GeSi3C6 (Cm) by PBE => formation energy 0.58 eV per atom
ordered NbWS1.5Se2.5 (P3m1), neutral S vacancy (site 3 of 3), 36-atom cell, chemical potentials of the pure elements by PBE+D3(BJ) => energy of formation 3.15 eV
rock-salt BaO (Fm-3m) by PBEsol => atomic volume 20.7 Å³/atom
Bi2 O2 Se1 (I4/mmm) by PBE0 => theoretical largest gap near EF 1.821 eV, theoretical energy gap between occupied and unoccupied states 1.821 eV
AlP (Pa-3), neutral Al vacancy, 32-atom cell, Al-rich by RPBE (remark: doubtful: it includes the strain energy of another functional's geometry) => energy of formation 3.51 eV
Pt3 W1 (I4/mmm), (100) face, film thickness 5.9 Å by PBEsol => WF 5.42 eV
Cu1 Ni1 (Pm-3m) by LDA (remark: doubtful) => electronic DOS in a window of about ±0.2 eV centered on the Fermi energy 1.193 states/eV per atom, spin polarization ratio near the Fermi energy -54.16 %
Mo1 Se1 Te1 (R3m), nanosheet, layer count 2 by PBE+D3(BJ) (remark: doubtful) => IP 4.12 eV
Pu2C3-type La2C3, neutral C vacancy, supercell of 40 atoms, under lanthanum-rich conditions by PBE+D3(BJ) (remark: doubtful: it includes the strain energy of another functional's geometry) => energy of formation 0.75 eV
ordered CrBr2.5Cl0.5, nanosheet by PBE (remark: doubtful: it includes the strain energy of another functional's geometry) => E_mix (reference: CrCl3 and CrBr3 sheets of the same type) 1.597 meV per atom
Al8 Ta1 Ti1 (P2/m) by PBE => electronic DOS in a window of about ±0.4 eV centered on the Fermi energy 0.536 states/eV per atom
Pb4SeSTe2 (P2/m) by PW91 (remark: doubtful: it includes the strain energy of another functional's geometry) => enthalpy of mixing ΔH_mix from the R-3m end members Pb2SeTe and Pb2STe 2.567 meV per atom